{"compound": "Ca4SnAs7", "space_group": "No. 8", "method": "DFT (r2SCAN)", "average distance between Sn and its 12 nearest neighbours [Å]": 3.300, "average distance between As and its 12 nearest neighbours [Å]": 3.288}
{"compound": "Ni10SnGe", "space_group": "C2/m", "method": "DFT (r2SCAN)", "average distance between Sn and its 12 nearest neighbours [Å]": 2.567, "average distance between Ge and its 12 nearest neighbours [Å]": 2.527}
{"compound": "Ta4V4AlSn3", "space_group": "P2/m", "method": "DFT (r2SCAN)", "average distance between Sn and its 12 nearest neighbours [Å]": 2.857, "average distance between Al and its 12 nearest neighbours [Å]": 2.804}